Calculated properties

We ran PBEsol ΔSCF on r2SCAN+rVV10 geometries on a surface In atom (bonded to 4 P; 1.6 Å below the surface's top heavy atom; one of 8 alike) of InP(100)-(2×2), ending in P dimers with one H each (remark: its lab check passed, but had no case like this) and found that its In 3d5/2 binding energy shift relative to the substrate peak is 0.06 eV.

When the etch step *Al + *OH + HF(g) + H2O(g) → *Al-F + H2O(g) + H2O(g) (HF turning OH into H2O, with H2O as the proton's relay) on amorphous Al2O3 with 7.2 OH per nm² (1.11 nm² cell) is calculated with transition-state theory on r2SCAN+rVV10 (remark: not checked against measurements; a lower path may exist; one patch of a glass that a learned potential made; the products lie above the transition state; the surface is metastable, as it has a lower form), the log10 k (k in s⁻¹) at 25 °C, starting from the adsorbed state is 3.7, the log10 k (k in s⁻¹) at 250 °C, starting from the adsorbed state is 7.5 and the log10 k (k in s⁻¹) at 600 °C, starting from the adsorbed state is 9.5.

When a Zn atom (neighbours O at 1.92, 2.00, 2.08 and 2.20 Å; H at 1.87 Å; nearest metal Zn at 2.60 Å; 1.87 Å from the defect) at an O vacancy holding one H (charge 0; as H on metal; the missing O was bonded to 2 In and 2 Zn; nearest metals Zn at 1.9 Å, Zn at 2.1 Å, In at 2.1 Å, In at 2.3 Å and In at 3.7 Å) in a-InGaZnO (In:Ga:Zn = 5:1:6) is calculated with r2SCAN meta-GGA (remark: a learned potential made the glass; this form is never the stable one in HSE06), the s contribution to the local spin moment in the PAW sphere is 0.005 electrons, the α minus β p-electron population in the atom's PAW sphere is 0.009 electrons and the d component of the site-projected spin magnetisation (PAW sphere) is 0.021 electrons.

When the gas-phase reaction e + GeH2(PH3) → GeH(PH3) + H⁺ + 2e is calculated with ωB97M-V//ωB97X-D3(BJ) (remark: not checked against measurements), the thermochemical threshold Eth(0 K) is 16.37 eV.

We ran HSE06 ΔSCF on r2SCAN+rVV10 geometries on a C atom (bonded to H, 2 C and Ru; one of 8 alike) of intact adsorbed RuCp2 on clean (0001) surface of β-Si3N4 (θ = 0.67 nm⁻²) (remark: its lab check passed, but had no case like this; the surface is metastable, as it has a lower form; partly dissociated, with a bond stretched by over 18%) and found that its EB(C 1s) (adsorbate-free surface E_vac = 0, calibrated to one experimental line) is 291.52 eV.

When the Zn–H complex (Zn_{In}–H_{i}) in cubic In2O3 (charge +1, spin 1/2, on the In site with 6 O at a mean 2.19 Å, about C1 symmetry, nucleus: O with 3 In at 2.16 to 2.27 Å, with the most spin) is calculated with r2SCAN on HSE06 geometries (remark: in a test radical the isotropic part was over 25% off the all-electron value), the isotropic ¹⁷O HFCC is -84.6 MHz and the ¹⁷O anisotropic hfi parameter (A∥ − a)/2 is -104 MHz.

When a surface Mo atom (bonded to 10 Mo, and to O and C of the adsorbate; level with the adsorbate-free surface's top heavy atom; one of 3 alike) beside intact adsorbed tricarbonyl(1,3-cyclohexadiene)ruthenium on adsorbate-free Mo(110) (θ = 0.89 nm⁻²) is calculated with RPBE ΔSCF on r2SCAN+rVV10 geometries (remark: its lab check passed, but had no case like this), the EB(Mo 3d5/2) (EF = 0, calibrated to one experimental line) is 227.84 eV and the Mo 3d5/2 binding energy shift relative to the substrate peak is -0.05 eV.

We ran r2SCAN+rVV10 on Ir_2 on 2D hexagonal BN (monolayer) (lowest-energy structure found, unreacted with the surface) (remark: this method missed its lab check) and found that its energy gain per atom on clustering of isolated adatoms (positive if clustering is favorable) is 1.60 eV, its energy cost of splitting off one atom as an isolated adatom is 3.21 eV, its energy per metal atom referenced to the bulk phase of the metal is 4.91 eV and its average binding energy per atom of the supported cluster, free-atom reference (positive = bound) is 2.66 eV.

When the gas-phase dissociative ionization e⁻ + Ti(O)H2 → TiH2 + O⁺ + 2 e⁻ is calculated with CCSD(T)//ωB97X-D3(BJ) (remark: not checked against measurements; some of this molecule's thresholds have a large triples correction), the thermochemical threshold Eth(0 K) is 20.80 eV.

We ran r2SCAN-D4//ωB97X-D3(BJ) on the gas-phase ion-pair formation e⁻ + SnH2Et → SnHEt⁺ + H⁻ + e⁻ (remark: not checked against measurements) and found that its thermochemical threshold Eth(0 K) is 9.18 eV.

When initially bare MgO(100) after substitution of 11.4 O per nm², each by 2 F (A = 1.41 nm² per surface cell) is calculated with r2SCAN+rVV10 (remark: a rebuilt layer, which a real surface needn't reach; from a provisional projection; the slab may be too thin), the average ICOHP between added F and its bonded Mg neighbors (3 in all, at least one more than 0.6 Å above it) is -1.20 eV and the average ICOBI(F–Mg) (added F bound to 3 Mg, one or more of which sit over 0.6 Å above it) is 0.10.

When an ordered monolayer of the carboxylic acid C3H6O2 (R-COOH → RCOO* + ½ H2, R = ethyl) on bare Co(0001) substrate is calculated with rev-vdW-DF2 (remark: this kind of calculation missed its lab check), the surface density that minimises the energy per adsorbed molecule (3.81, 4.76 and 5.44 compared) is 4.76 molecules/nm².

We ran LAK on r2SCAN geometries on an In atom (bonded to 6 O; to 5 O without the defect; 2.59 Å from the defect) at interstitial H (charge -1; as a hydroxyl; nearest metals Ga at 2.5 Å, In at 2.6 Å, In at 2.9 Å, Ga at 3.0 Å and In at 3.1 Å) in amorphous In-Ga oxide (In:Ga = 3:1) (remark: such values missed their lab check, which had only other elements; a learned potential made the glass; metals trap two of the electrons, and in HSE06 such forms are almost never as stable as charge +1; the sign means little, as η is near 1) and found that its ¹¹⁵In quadrupole coupling C_Q (eQV_zz/h) is 113 MHz.

We ran rev-vdW-DF2//r2SCAN+rVV10 on the reaction HfCl4 → HfCl3* + Cl* at a full inhibitor layer of 2,2,6,6-tetramethyl-3,5-heptanedione (enol) (bound by Hthd → C11H19O2* + ½ H2; 1.9 per nm²) on bare Ru(0001) (1.57 nm² cell) (remark: not checked against measurements; other bonds change too; the inhibitors move aside, over an unknown barrier) and found that its energy change of reaction from isolated reactants to adsorbed products is -2.78 eV.

We ran ωB97X-D3(BJ) on gaseous Ir(CH3O)F5 and found that its permanent dipole moment is 4.83 D.

When splitting of Rh(CH2CHCH2)(CH2CHCH)* into co-products Rh(CH2CHCH2)* and CH2CHCH* on the (211) face of rhodium is calculated with optB88-vdW//rev-vdW-DF2 (remark: the same calculation in rev-vdW-DF2 missed its lab check; the saddle has no imaginary mode on a rigid slab), the reaction barrier measured from the adsorbed reactant is 0.18 eV.

When F adlayer on the mixed Co/Si-terminated CoSi2(110) surface (lateral cell area: 1.21 nm²) is calculated with RPBE//rev-vdW-DF2 (remark: not checked against measurements; the surface itself rearranges; may be far too high, as forms that rebuild the surface were set aside), the average formation energy per adsorbed species at 14.8 per square nanometre, relative to F2 in the gas phase is -3.28 eV, the average formation energy per adsorbed species at 16.5 per square nanometre, relative to F2 in the gas phase is -3.20 eV and the average formation energy per adsorbed species at 17.3 per square nanometre, relative to F2 in the gas phase is -3.08 eV.

When tetrakis(dimethylamido)hafnium adsorbed on hydroxylated wurtzite ZnO(0001), with 5.6 bridging OH per nm² (1.08 nm² cell) is calculated with r2SCAN+rVV10 (remark: includes a rearrangement of the surface; the polar slab has an unscreened field), the supercell dipole moment change due to adsorption, positive when the positive end points to the vacuum is -0.62 e Å, the ZPE correction to the adsorption energy is 0.15 eV and the harmonic ΔS of adsorption at 250 °C and 1 bar is -305 J/(mol K).

When Cd on C's site in C (space group Fd-3m) is calculated with r2SCAN with HSE06 band edges (remark: not converged with the cell's size; the host's gap may be too narrow), the E(−/2−) - E_VBM is 3.69 eV and the E_CBM - E(−/2−) is 1.61 eV.

When Sb substituting for Cd in zinc-blende CdS (space group F-43m, No. 216) is calculated with r2SCAN with HSE06 band edges (remark: such peaks were too low in GaN), the PL peak position for radiative electron capture by the +2 charge state is 1.11 eV.

We ran RPBE + transition-state theory with a kT/h prefactor on a silicon dangling bond with back bonds to two oxygen atoms and one silicon atom near the interface of SiO2 with Si0.75Ge0.25(110) strained to match the silicon lattice (1.4 Å into the amorphous SiO2 from interface 1, total charge 0, reaction: Si-H + H2O → Si-OH + H2) (remark: one path at one site in one model; not checked against measurements) and found that its log10 of the ZPE-corrected forward rate constant in s⁻¹ at 125 °C is -6.0 and its log10 of the ZPE-corrected forward rate constant in s⁻¹ at 400 °C is 2.0.

We ran HSE06 ΔSCF on r2SCAN geometries on the O atom (of those within 4 Å) whose 1s level changes most at an O vacancy holding one H (charge -1; with two electrons trapped on metals) in amorphous In-Ga-O with In:Ga = 1:5 (remark: not checked against measurements; a learned potential made the glass; without the cell's charged background, about 0.2 eV higher per unit of positive charge; some sites include a lasting rearrangement of the glass; most sites are probably less stable than at charge +1) and found that its average O 1s binding energy shift of 6 sites with respect to the O average in the defect-free film is -0.47 eV, its ΔBE(O 1s) relative to the O mean in the defect-free film (min of 6 sites) is -0.95 eV and its shift in O 1s core-electron binding energy (ΔCEBE) from the O average of the film without defects, maximum of 6 sites is 0.16 eV.

We ran HSE06 on r2SCAN geometries on an In atom (bonded to 5 O; 3.83 Å from the defect) at an O vacancy holding one H (charge +1; as H on metal; the missing O was bonded to 3 Ga; nearest metals Ga at 1.6 Å, Ga at 2.1 Å, Ga at 2.7 Å, Ga at 2.8 Å and In at 3.3 Å) in amorphous InGaZnO4 (cooled at 3 K/ps) (remark: such values missed their lab check, which had only other elements; a learned potential made the glass; includes a lasting rearrangement of the glass) and found that its ¹¹⁵In quadrupole coupling C_Q (eQV_zz/h) is -317 MHz.

When the initial uptake of MoCl5 with no inhibitor on Cu with native oxide, represented by Cu2O(100) bearing 5.6 bridging OH/nm², compared to a-SiO2 bearing 4.1 OH/nm² (precursor partial pressure 10 Pa) is calculated with transition-state theory on r2SCAN+rVV10 (no better than guessing on published processes) (remark: this method missed its lab check on sticking probabilities; first steps on ideal surfaces, not a film's selectivity; one patch of a glass that a learned potential made; the slab has a lower form; this approach missed its lab check on selectivity; uptake on SiO2 may be too low; uptake on oxidised Cu may be too high), the lg of the uptake rate on surface-oxidised Cu relative to that on SiO2, at 250 °C is 1.0, the lg of the uptake rate on surface-oxidised Cu relative to that on SiO2, at 400 °C is 1.8 and the lg of the uptake rate on surface-oxidised Cu relative to that on SiO2, at 550 °C is 2.2.

We ran optB88-vdW//rev-vdW-DF2 on the reaction Ti(C2H4)CpCl2* → TiCpCl2* + C2H4* on Al-terminated Al3Ti(110) (remark: the same calculation in rev-vdW-DF2 missed its lab check) and found that its reaction barrier measured from the adsorbed reactant is 0.45 eV.

When an isolated pair of neutral Tc and Bi atoms (lowest electronic state found, head-on collision, by centre-of-mass energy) is calculated with scalar-relativistic MP2 (remark: not checked against measurements; lacks spin-orbit coupling, which matters here), the minimum internuclear distance at a collision energy of 1 eV is 2.026 Å, the minimum internuclear distance at a collision energy of 3 eV is 1.946 Å and the minimum internuclear distance at a collision energy of 100 eV is 1.268 Å.

When the reaction CpH* → (Cp)* + H* on Si-terminated PtSi(011) (axes b < a < c) is calculated with harmonic transition-state theory on r2SCAN+rVV10//rev-vdW-DF2 (remark: the same calculation in rev-vdW-DF2 missed its lab check on barriers; a much lower path may exist), the log10 of the rate constant of the forward reaction in s⁻¹ at 200 °C is -1.7, the log10 of the rate constant of the forward reaction in s⁻¹ at 300 °C is 1.0, the log10 of the rate constant of the forward reaction in s⁻¹ at 400 °C is 2.9, the log₁₀(k_−1/s⁻¹), reverse step, per site with θ = 1 for each reacting adsorbate, T = 300 °C is 2.1 and the log10 γ at 300 °C, γ = reaction probability per gas-surface collision is 0.0.

When CH2CCC adsorbed on Ni/Si-terminated NiSi(111) is calculated with rev-vdW-DF2, the d_min(C–Si), adsorbate C to surface Si is 1.87 Å, the d_min(C–Ni), adsorbate C to surface Ni is 2.08 Å, the maximum C-C bond length within the adsorbate is 1.48 Å and the intra-adsorbate C–H bond length is 1.09 Å.

We ran transition-state theory on r2SCAN+rVV10 on the reaction O-H* + Ru(EtCp)(NC4H4) → O-Ru(NC4H4)* + EtCpH (Ru(EtCp)(NC4H4) = (ethylcyclopentadienyl)(pyrrolyl)ruthenium) on SiOCH model surface of methylated a-SiO2 (2.8 Si-CH3/nm², 1.4 OH/nm²) (1.45 nm² slab cell, gas phase at 10 Pa) (remark: this method missed its lab check on sticking probabilities; a lower path may exist; one patch of a glass that a learned potential made; the slab may have a lower form; with estimated vibrations) and found that its log10 of the first-order pre-exponential factor for reaction of the adsorbed species in s⁻¹ at 250 °C is 12.3 and its log10 of the rate constant from the adsorbed state in s⁻¹ at 250 °C is -10.7.

We ran r2SCAN meta-GGA on Al (space group Fm-3m, No. 225) (tensile loading in the [211] direction, uniaxial stress state) and found that its minimum phonon frequency over q-points commensurate with a small supercell at a tensile strain of 10% (excluding acoustic modes at Γ, imaginary given as negative) is 2.38 THz and its minimum phonon frequency over q-points commensurate with a small supercell at a tensile strain of 12.5% (excluding acoustic modes at Γ, imaginary given as negative) is 1.50 THz.

We ran RPBE//rev-vdW-DF2 on the reaction AlCpCl* → AlCl* + (Cp)* on Al/Sc-terminated Al3Sc(111) (remark: this method puts whole depositions too far uphill) and found that its reaction energy with each species adsorbed separately is -0.68 eV.

When the reaction Al* + 3 F* + 2 HBr(g) → Al vacancy + AlFBr2(g) + 2 HF(g) at a top Al atom (originally bonded to 4 F and 2 O) on amorphous AlOF (reconstructed surface, 1.39 nm² cell) is calculated with r2SCAN+rVV10 (remark: this method missed its lab check on which materials etch; one site of one small amorphous model), the ΔE_overall per atom removed is 6.03 eV.